Computed values

When NdGaO<sub>3</sub> perovskite (stress-free, space group Pnma, pseudocubic axes a ≤ b ≤ c) is calculated with GGA-PBEsol (remark: not checked against measurements), the average cation–anion–cation bond angle between linked octahedra is 152.4 ° and the greatest deviation of any interaxial angle from 90° is 1.3 °.